cubic Y2O3 (space group Ia-3), Hf on Y's site next to a vacancy of O, in its lowest form at each charge; HSEsol (remark: not checked against measurements); lowest principal value of the elastic dipole (positive if it expands the crystal) (charge +1, Fermi level at the valence band top): -7.8 eV; middle principal value of the elastic dipole (positive if it expands the crystal) (charge +1, Fermi level at the valence band top): -6.0 eV; highest principal value of the elastic dipole (positive if it expands the crystal) (charge +1, Fermi level at the valence band top): -4.0 eV
Ni substituting for Cu at the coincidence interface of Al-terminated θ-CuAl2(001) with Ta-terminated WC-type TaN(0001), one solute atom per 1.08 nm², matched at 3:15 surface cells, rotated by 15°, TaN strained by 0.1% and -3.7%; PBEsol (remark: the same calculation in r2SCAN missed its lab check; an idealized interface, with no sites tried inside the TaN; the conductor would break within itself first; the fracture surfaces are metastable); Rice-Wang change in the work of separation per solute atom (negative if embrittling) (solute on the CuAl2 fracture surface): 0.14 eV
a-SiCN:H with 21 at.% H (modeled as Si46N32C26H28), reaction Si-C + HCl → Si-Cl + H-C of one molecule with one Si-C bond, at one 1.96 Å bond picked for a low transition state and as typical, with the attacked Si bonded to 2 N and 2 C, and the leaving C to 1 H and 3 Si at angles of 106°, 114° and 120° to the bond; transition-state theory on r2SCAN+rVV10 (remark: not checked against measurements; the glass is a bond-switching model; no tunnelling or back reaction); log10 of the prefactor in s⁻¹ (including the zero-point term, 25 °C): 13.8; log10 of the prefactor in s⁻¹ (including the zero-point term, 400 °C): 13.1; log10 of the prefactor in s⁻¹ (including the zero-point term, 900 °C): 13.0
Al/Ru-terminated (110) face of RuAl with one indium atom substituted at a top-layer aluminum site; rev-vdW-DF2; height of In above the clean surface's top atoms: 0.49 Å; displacement of In from the lattice site: 0.49 Å; distance from In to the nearest Ru: 2.71 Å; distance from In to the nearest Al: 3.08 Å; Bader charge of In: 0.33 e; largest displacement of a host atom: 0.10 Å
non-crystalline Ga-Zn oxide of metal composition Ga:Zn = 1:1, Zn atom (bonded to 4 O; 2.93 Å from the defect) at interstitial H (charge -1; as a hydroxyl; nearest metals Zn at 2.5 Å, Ga at 2.6 Å, Ga at 2.6 Å, Zn at 2.7 Å and Zn at 2.9 Å); HSE06 on r2SCAN geometries (remark: such values missed their lab check; a learned potential made the glass; metals trap two of the electrons); quadrupole coupling C_Q of ⁶⁷Zn: -21.0 MHz
alpha-Al2O3 (space group R-3c), Co on Al's site, charge -1, spin 3/2, about C3 symmetry, nucleus: O with 3 Al at 1.81 to 1.93 Å and 1 Co at 2.14 Å, 2.14 Å from the atom with the most spin, mean of 3 alike; r2SCAN on HSE06 geometries (remark: in a test radical the isotropic part was over 25% off the all-electron value); isotropic ¹⁷O hyperfine coupling a: -13.3 MHz; axial ¹⁷O hyperfine coupling b (A∥ = a + 2b): -3.23 MHz
bulk diffusion of In in Ru; r2SCAN (remark: this method missed its lab check); energy of the substitutional In above the most stable state of In there: 0.00 eV; energy of the pair of substitutional In and a vacancy on Ru sites above the most stable state of In there: 2.29 eV
bare tetragonal SrTiO3(001), TiO2-ended, ordered monolayer of the carboxylic acid C19H38O2 (R-COOH → RCOO* + H*, R = octadecyl, H* on a surface anion); rev-vdW-DF2 (remark: not checked against measurements; a small difference, which magnifies errors); reaction energy per added molecule (on going from 3.30 to 4.95 per nm², negative if favourable): -2.3 eV
N diffusion along the coincidence interface of Ir(111) with Ti-terminated TiN(111), matched at 16:13 surface cells, rotated by 13.9°, TiN strained by 0.8% and 0.8%; RPBE (remark: the same calculation in r2SCAN missed its lab check; an idealized interface); activation energy including any defect formation (along [-101]): 1.83 eV; activation energy including any defect formation (along [1-21]): 1.83 eV; activation energy in the easiest direction minus the bulk's: -0.18 eV; activation energy in the easiest direction minus the bulk's, plus the segregation energy: -2.60 eV
Ge(100)-2×1 covered by OH and H (one each per dimer), same-side OH arrangement along the dimer row, reaction O-H* + Ti(NMe2)4 → O-Ti(NMe2)3* + HNMe2 (first ligand exchange), A = 1.28 nm² per surface cell; RPBE//r2SCAN+rVV10 (remark: not checked against measurements); adsorption energy before reaction (negative if bound): 0.45 eV; reaction energy (from the separated reactants to the separated products): -0.61 eV; reaction energy (from the separated reactants to the adsorbed products, before desorption): 0.31 eV; desorption energy of the gaseous product: -0.92 eV
atomic Cl on mixed-terminated (Al/Rh) RhAl(110) precovered with 5.9 AlCl species per nm², in-plane cell area 1.01 nm²; r2SCAN+rVV10//rev-vdW-DF2 (remark: the same calculation in rev-vdW-DF2 missed its lab check on clean surfaces; an adsorbed state may be short-lived); adsorption energy (negative if bound): -3.09 eV; change in adsorption energy from the clean surface (positive if weaker): 0.60 eV
amorphous multicomponent oxide with In, Ga and Zn cations in a mole ratio of 2:1:3, O atom (neighbours Ga at 1.91 Å (which has 4 O), Zn at 1.96 Å (4 O), Zn at 2.04 Å (4 O), Zn at 2.07 Å (4 O); 2.21 Å from the defect) at an O vacancy (charge +2; the missing O was bonded to 2 Ga and 2 Zn; nearest metals Ga at 2.1 Å, Zn at 2.2 Å, Zn at 2.4 Å, Ga at 2.4 Å and Zn at 3.2 Å); HSE06 ΔSCF on r2SCAN geometries (remark: not checked against measurements; a learned potential made the glass; without the cell's charged background, about 0.2 eV higher per unit of positive charge); core-level O 1s binding-energy shift (relative to its element's mean in the defect-free film): 0.42 eV
bixbyite In2O3, complex of the indium vacancy and zirconium replacing indium (VIn–ZrIn), net charge -1, electron spin 1/2, host In sites with 6 bonds to O averaging 2.18 Å and 6 averaging 2.19 Å, symmetry close to C1; HSE06 (remark: this charge is never the stable one); net spin on all the In atoms: -0.02 electrons; net spin on all the O atoms: 1.02 electrons; net spin on all the Zr atoms: 0.00 electrons
clean AlAs(110) surface, reaction Sn (adatom) + Al (top layer) → Sn (top layer) + Al (adatom) (incorporation of an adatom), in-plane supercell area of 1.36 nm²; r2SCAN+rVV10; mean length of the Sn atom's bonds to the host (as an adatom): 3.00 Å; mean length of the Sn atom's bonds to the host (in the top layer): 2.79 Å
gaseous NCl, name: nitrogen monochloride; binary-encounter-Bethe (BEB) theory on G0W0 levels//ωB97X-D3(BJ) (remark: not checked against measurements); total electron-impact ionization cross section at 12 eV: 0.0630 Å²; total electron-impact ionization cross section at 15 eV: 0.398 Å²; total electron-impact ionization cross section at 20 eV: 1.46 Å²; total electron-impact ionization cross section at 30 eV: 3.05 Å²; total electron-impact ionization cross section at 50 eV: 4.47 Å²; total electron-impact ionization cross section at 70 eV: 4.83 Å²
OCCH2CO* → CH2CO* + CO* on Ir(100); optB88-vdW//rev-vdW-DF2 (remark: not checked against measurements); reaction energy (each species adsorbed separately): -1.11 eV
amorphous SiO2 on amorphous InGaZnO4, In atom (bonded to 3 O at 2.03 to 2.18 Å and 1 In at 2.75 Å; 2.9 Å from the defect's centre; 1.1 Å into the amorphous InGaZnO4 from the interface) at an O vacancy with added H (charge +1; 1.3 Å into the amorphous SiO2 from the interface) in a stack; PBEsol ΔSCF on HSE06 geometries (remark: atoms' shifts narrowly missed their lab check; one small model of the interface; includes a wider rearrangement of the stack; atoms move off their sites; the passivant doesn't stay bonded at the defect; a lower structure may be missing); core-level In 3d binding-energy shift (relative to the same atom without the defect): -0.18 eV; initial-state part of the In 3d shift (relative to the same atom without the defect): 0.25 eV; final-state (screening) part of the In 3d shift (relative to the same atom without the defect): -0.43 eV
polar o-Hf0.5Zr0.5O2 with 3.12% of the cations replaced by Sr and 1.56% of the O sites left vacant as compensation, (001) film, -1% biaxial strain, Zr16Hf15SrO63 SQS cell, homogeneous polarization switching via Pbcm with O crossing the cation planes; LDA (remark: the same calculation in r2SCAN+rVV10 missed its lab check; real films switch at far lower fields); intrinsic coercive field from the path's steepest slope (forward): 18.9 MV/cm; intrinsic coercive field from the path's steepest slope (backward): 20.8 MV/cm
parallel bilayer of CdI2-type ZnCl2 in AbC CaB stacking, stacking sequence read from the bottom up, capital letters denote anions; LDA (remark: not checked against measurements); energy relative to AbC AbC stacking: 34.90 meV per unit cell; interlayer spacing between the facing atomic planes: 3.568 Å
amorphous multicomponent oxide with In, Ga and Zn cations in a mole ratio of 4:1:1, O atom (neighbours Ga at 1.85 Å (which has 4 O), Zn at 1.92 Å (5 O), In at 2.17 Å (6 O)), defect-free, melt-quenched sample 6, broadened by 1 eV, energy scale aligned to the experimental peak of ZnO; r2SCAN with half a core hole (remark: not checked against measurements; a learned potential made the glass); peak cross-section of the O K-edge absorption (1st of 3 peaks): 1.17 Mb; peak cross-section of the O K-edge absorption (2nd of 3 peaks): 1.00 Mb; peak cross-section of the O K-edge absorption (3rd of 3 peaks): 0.44 Mb
model 3 of SiO2 on polar 4H-SiC surfaces, C atom (bonded to 1 H at 1.10 Å and 3 Si at 1.92 to 1.97 Å; bonded to the added H; 3.8 Å into the 4H-SiC from the interface at the Si face (0001) of 4H-SiC) at interstitial H (charge +1; 4.5 Å into the 4H-SiC from the interface at the Si face (0001) of 4H-SiC) in a stack; PBEsol ΔSCF on HSE06 geometries (remark: atoms' shifts narrowly missed their lab check; one small model of the interface); core-level C 1s binding-energy shift (relative to the same atom without the defect): 1.57 eV; initial-state part of the C 1s shift (relative to the same atom without the defect): 1.59 eV; final-state (screening) part of the C 1s shift (relative to the same atom without the defect): -0.02 eV
non-crystalline Ga-Zn oxide of metal composition Ga:Zn = 2:1, O atom (neighbours Ga at 1.86 Å (which has 4 O), Ga at 1.89 Å (4 O), Ga at 2.00 Å (4 O); 2.62 Å from the defect) at an O vacancy (charge +1; the missing O was bonded to 2 Ga and 1 Zn; nearest metals Ga at 1.6 Å, Zn at 1.8 Å, Ga at 3.1 Å, Zn at 3.3 Å and Ga at 3.5 Å); HSE06 on r2SCAN geometries (remark: a learned potential made the glass; this form is never the stable one in HSE06); net s spin on the atom (in its PAW sphere): 0.010 electrons; net p spin on the atom (in its PAW sphere): 0.033 electrons
monoclinic HfO2 (space group P21/c), Ba on Hf's site next to Ta on Hf's site, net spin 1 μB at charge 0 and 0 μB at charge -1, in a metastable form at charge -1; DD-r2SCAN (remark: one charge is never the lowest (negative U)); transition level above valence band (0/-1): 1.88 eV; transition level below conduction band (0/-1): 4.70 eV
strontium and tantalum co-doped ZrO2, antipolar orthorhombic phase (Pbca), at 3.12% and 6.25% of cation sites, respectively, zero stress, one Zr29Ta2SrO64 special quasirandom structure (SQS); PBEsol (remark: not checked against measurements); calculated band gap (counting any defect levels): 3.48 eV